r²SCAN + Boltzmann transport with a constant relaxation time gives hexagonal lithium cobalt germanide (LiCo₆Ge₆) in P6/mmm (r²SCAN geometry) (remark: this method missed its lab check on Hall coefficients for a constant mean free path; the mean Hall coefficient's sign depends on the scattering that is assumed; so anisotropic that a polycrystal's value can lie far from the mean) a low-field Hall coefficient R0 for H ∥ a at T = 295 K of -1.15 ×10⁻¹⁰ m³/C, a low-field ordinary RH (295 K, H ∥ c) of -10.3 ×10⁻¹⁰ m³/C and an ordinary ⟨RH⟩ (295 K, B → 0, orientation average) of -4.21 ×10⁻¹⁰ m³/C. LAK + Boltzmann transport with a constant relaxation time predicts that ScNiC2 in P4/nmm (r2SCAN structure) (remark: the same calculation in r2SCAN missed its lab check on Hall coefficients for a constant mean free path; the mean Hall coefficient's sign depends on the scattering that is assumed) has a low-field Hall coefficient R0 for H ∥ a at T = 295 K of 1.04 ×10⁻¹⁰ m³/C, a low-field ordinary RH (295 K, H ∥ c) of 1.73 ×10⁻¹⁰ m³/C and an ordinary ⟨RH⟩ (295 K, B → 0, orientation average) of 1.27 ×10⁻¹⁰ m³/C. PBEsol + Boltzmann transport with a constant mean free path predicts that hexagonal platinum boride (Pt₂B) in P6₃/mmc (r²SCAN geometry) (remark: the same calculation in r2SCAN missed its lab check; the lattice has imaginary phonons at 295 K in one or more functionals) has a low-field Hall coefficient R0 for H ∥ a at T = 295 K of 1.46 ×10⁻¹⁰ m³/C, a low-field ordinary RH (295 K, H ∥ c) of 0.426 ×10⁻¹⁰ m³/C and an ordinary ⟨RH⟩ (295 K, B → 0, orientation average) of 1.11 ×10⁻¹⁰ m³/C. HSE06 + Boltzmann transport with a constant relaxation time gives hcp Re in P6₃/mmc (r²SCAN geometry) (remark: the same calculation in r2SCAN missed its lab check on Hall coefficients for a constant mean free path; the lattice has imaginary phonons at 295 K in one or more functionals) a low-field Hall coefficient R0 for H ∥ a at T = 295 K of 0.959 ×10⁻¹⁰ m³/C, a low-field ordinary RH (295 K, H ∥ c) of 2.17 ×10⁻¹⁰ m³/C and an ordinary ⟨RH⟩ (295 K, B → 0, orientation average) of 1.36 ×10⁻¹⁰ m³/C. HSE06 + Boltzmann transport with a constant relaxation time predicts that tetragonal sodium aluminum silicide (NaAlSi) in P4/nmm (r²SCAN geometry) (remark: the same calculation in r2SCAN missed its lab check on Hall coefficients for a constant mean free path; a component's sign depends on the scattering that is assumed; so anisotropic that a polycrystal's value can lie far from the mean) has a low-field Hall coefficient R0 for H ∥ a at T = 295 K of 124 ×10⁻¹⁰ m³/C, a low-field ordinary RH (295 K, H ∥ c) of -70.0 ×10⁻¹⁰ m³/C and an ordinary ⟨RH⟩ (295 K, B → 0, orientation average) of 59.4 ×10⁻¹⁰ m³/C. HSE06 + Boltzmann transport with a constant mean free path gives tetragonal Y-Co-Ga compound YCoGa₅ in P4/mmm (r²SCAN geometry) (remark: the same calculation in r2SCAN missed its lab check; the mean Hall coefficient's sign depends on the scattering that is assumed) a low-field Hall coefficient R0 for H ∥ a at T = 295 K of 1.99 ×10⁻¹⁰ m³/C, a low-field ordinary RH (295 K, H ∥ c) of -2.16 ×10⁻¹⁰ m³/C and an ordinary ⟨RH⟩ (295 K, B → 0, orientation average) of 0.609 ×10⁻¹⁰ m³/C. LAK + Boltzmann transport with a constant relaxation time predicts that C49 HfSi₂ (r2SCAN cell and atomic positions, with b > a > c) (remark: the same calculation in r2SCAN missed its lab check on Hall coefficients for a constant mean free path; so anisotropic that a polycrystal's value can lie far from the mean) has a low-field Hall coefficient R0 for H ∥ a at T = 295 K of -16.7 ×10⁻¹⁰ m³/C, an ordinary low-field Hall coefficient RH for B ∥ b at 295 K (negative for electrons) of -1.87 ×10⁻¹⁰ m³/C, a low-field ordinary RH (295 K, H ∥ c) of -20.0 ×10⁻¹⁰ m³/C and an ordinary ⟨RH⟩ (295 K, B → 0, orientation average) of -12.8 ×10⁻¹⁰ m³/C. r²SCAN + Boltzmann transport with a constant relaxation time predicts that C15 CsBi₂ (r²SCAN geometry) (remark: this method missed its lab check on Hall coefficients for a constant mean free path; without dispersion, so weakly bound layers or chains may lie too far apart) has a normal Hall coefficient at 295 K (low field, negative for n-type conduction) of -0.709 ×10⁻¹⁰ m³/C.